Simulation summary

* orthorhombic BiAgS (Pnma), (010) slab, film thickness 4.4 Å: PET-OMat-S (machine-learned potential) surface energy 0.2 J/m2
* trigonal SiGe5C6 (P31m): LDA hole mass (harmonic mean over directions) 0.515 m_e, energy of mixing from SiC and GeC in the P63mc structure 0.639 meV/atom
* orthorhombic VHfO4 (Cmmm), neutral Vac_O center (next to 2 Hf and 1 V), supercell of 24 atoms: PBE mean outward shift of the defect site's first shell of neighbours 0.203 Å, largest shift of a host atom 0.288 Å
* α-elemental gallium, (010) slab, film thickness 3.8 Å: PBEsol (remark: doubtful) density of states within about 0.2 eV of the Fermi level 0.414 states/eV per atom
* rhombohedral Al2VTiO6 (R-3): PBEsol+U largest spin moment on one atom 2.367 μB
* monoclinic MoWS2Te2 (Pm), 2D slab, 1 layer thick: PBE+D3(BJ) cleavage energy 0.5 J/m2
* orthorhombic Al2BaSi2 (Pnma): PBE density of states within about 0.4 eV of the Fermi level 0.134 states/eV per atom
* hexagonal molybdenum mononitride (P6_3/mmc), neutral V_N center, 32-atom supercell, N-rich conditions: PET-OMAD-S (machine-learned potential) formation energy 1.6 eV
* LaYTa2O8 (P1): PBE density 7.908 g/cm³, mean distance to the nearest neighbour 2.048 Å, lattice constant a 5.244 Å, lattice constant b 5.245 Å, lattice constant c 5.503 Å, mean distance from Y to its 7 nearest neighbours 2.382 Å
* trigonal TiPI (P3m1), 2D slab, 1 layer thick: PBE (remark: doubtful) electron affinity 3.8 eV
* rock-salt lead monotelluride (Fm-3m), (110) slab, film thickness 9.2 Å: PBEsol ionization energy 4.7 eV; vs expt.: PbTe (Fm-3m): ionisation energy = 5 eV (photoemission threshold)
* rhombohedral PbPTe3 (R-3), 2D slab, 2-layer slab: HSE06@PBE ionization energy 5.3 eV
* GaBAs2 (P-4m2), Si substituting for B, 1 in 8: LDA calculated widest gap near the Fermi level 0.390 eV, calculated gap between filled and empty levels 0.000 eV
* CaAlAs (P3m1), (11-20) surface, 9.9 Å film: PBEsol electron affinity 3.4 eV
* Ta2O5 (Cmmm), (110) surface, 3.7 Å film: PBE surface energy 0.5 J/m2
* monoclinic Y2La4O9 (C2/m), (001) slab, film thickness 8.8 Å: LDA calculated band gap 3.5 eV